First-principles data

We ran HSE06 + spin-orbit coupling on the Si1−xGex (x = 0.4375)/Si1−xGex (x = 0.59375) heterojunction grown on Ge(001) and found that its electron barrier from the first layer into the second is 0.151 eV, its hole barrier from the first layer into the second is -0.080 eV, its calculated first layer's gap is 0.640 eV and its calculated second layer's gap is 0.710 eV.
When β-Al0.75Ga1.25O3/β-Al1.25Ga0.75O3 on β-Al1.25Ga0.75O3(001) is calculated with a dielectric-dependent hybrid + spin-orbit coupling (remark: this method failed a lab check: barrier for holes), the hole barrier from the first layer into the second is 0.137 eV.
When the KNbO3/CaTiO3 heterojunction grown on SrTiO3(001) is calculated with a dielectric-dependent hybrid + spin-orbit coupling, the hole barrier from the first layer into the second is 0.042 eV, the calculated first layer's gap is 2.983 eV and the calculated second layer's gap is 3.834 eV.
We ran HSE06 + spin-orbit coupling on the InxGa1−xAs (x = 0.4375)/In0.375Al0.625As0.9375P0.0625 heterojunction grown on InP(001) and found that its electron barrier from the first layer into the second is 0.693 eV, its hole barrier from the first layer into the second is 0.325 eV, its calculated first layer's gap is 0.627 eV and its calculated second layer's gap is 1.646 eV.
When tetragonal BaTiO3(100) on cubic GeTe(110) is calculated with r²SCAN+rVV10, the work of separation is 0.63 J/m², the shortest distance across is 1.88 Å and the interface dipole is -0.51 eV.
When hexagonal MoSe2(0001) on cubic Li2O(111) is calculated with r²SCAN+rVV10, the work of separation is 0.38 J/m², the shortest distance across is 3.13 Å and the interface dipole is 0.62 eV.
When Fm-3m Pt(110) on Fm-3m Co2MnSi(110) is calculated with r²SCAN+rVV10, the work of separation is 4.70 J/m², the shortest distance across is 2.45 Å and the contact potential is 0.64 eV.
We ran r²SCAN+rVV10 on cubic YRh2(100) on tetragonal Cu2ZnGeS4(001) (remark: this method failed a lab check: work of separation) and found that its work of separation is 2.29 J/m².
When the orthorhombic Bi2Al4O9(100)/cubic InSb(110) heterojunction is calculated with r²SCAN+rVV10 with HSE06 band edges, the valence offset (film less substrate) is -1.29 eV and the conduction offset (film less substrate) is 2.48 eV.
We ran r²SCAN+rVV10 on Pd(111)/InTaO4(010) (remark: this method failed a lab check: a work of adhesion's change between two substrates) and found that its work of separation is 1.35 J/m², its work of adhesion (at most twice the metal's surface energy) is 1.35 J/m² and its contact angle is 107 degrees.
We ran r²SCAN+rVV10 with HSE06 band edges on the orthorhombic Ge2ON2(110)/HfO2(210) (Pca2_1) heterojunction and found that its valence offset (film less substrate) is -0.16 eV and its conduction offset (film less substrate) is -1.74 eV.
When the In0.375Ga0.625As0.25P0.75/GaAs heterojunction grown on GaAs(001) is calculated with HSE06 + spin-orbit coupling, the electron barrier from the first layer into the second is -0.089 eV, the hole barrier from the first layer into the second is -0.305 eV, the calculated first layer's gap is 1.698 eV and the calculated second layer's gap is 1.304 eV.
When Cu(001)/BP(110) is calculated with r²SCAN+rVV10 (remark: this method failed its lab check), the work of separation is 2.48 J/m², the work of adhesion (at most twice the metal's surface energy) is 2.48 J/m² and the contact angle is 77 degrees.
When Al2O3 with a crystalline Hf3TaC4 metal gate, with 4.5 O/nm² at the interface is calculated with r2SCAN (remark: a learned potential made the glass), the work function of the parted electrode is 4.783 eV.
When a film of TiPt3 on N-terminated diamond(001) is calculated with r²SCAN with HSE06 band edges (remark: this method failed its lab check), the electron barrier is 3.61 eV and the hole barrier is 1.68 eV.
We ran r²SCAN with HSE06 band edges on a film of Zr2Si on c-BN(001) (remark: this method failed its lab check) and found that its electron barrier is 2.92 eV and its hole barrier is 2.86 eV.
When tetragonal Cu2HgGeS4(001) on tetragonal NdOBr(001) is calculated with r²SCAN+rVV10, the work of separation is 0.37 J/m², the shortest distance across is 2.95 Å and the interface dipole is 0.14 eV.
We ran r²SCAN+rVV10 on trigonal Ta2N(0001) on monoclinic La2SiO5(010) (remark: this method failed a lab check: work of separation) and found that its work of separation is 1.55 J/m².
We ran r2SCAN on interstitial O at the TiN(001)/Si(001) interface (2D concentration of 0.67×10¹⁴ atoms per cm²) (remark: an idealized interface; this method failed its lab check) and found that its shift of the electron barrier (doped less clean) is 0.00 eV.
When hexagonal PdTe(0001) on cubic Mg2Sn(111) is calculated with r²SCAN+rVV10, the shortest distance across is 2.48 Å and the interface dipole is 1.72 eV.
We ran r²SCAN with HSE06 band edges on NbIr on BAs(001) (remark: this method failed its lab check) and found that its electron barrier is 1.23 eV and its hole barrier is 0.53 eV.
We ran r²SCAN+rVV10 on P4/nmm LaCuOSe(102) on R-3m Ba3Nb2O8(01-12) and found that its work of separation is 0.91 J/m², its shortest distance across is 2.51 Å and its interface dipole is 1.12 eV.
We ran r²SCAN+rVV10 with HSE06 band edges on Pd(001)/MgWO4(010) and found that its electron barrier is 1.37 eV.
We ran r²SCAN+rVV10 on monolayer SnSe2 on Ti2CCl2 and found that its unrelaxed work of separation is 0.234 J/m², its spacing is 3.424 Å, its work function of the contact is 4.626 eV and its change of vacuum level on adding the sheet is 0.627 eV.